Calculated properties

## MoCl5 adsorbed on bare Ru(0001), coverage 0.99 per nm², intact
vdW-DF2 results
shortest interfacial Mo-Ru bond, adsorbate Mo to substrate Ru: 2.51 Å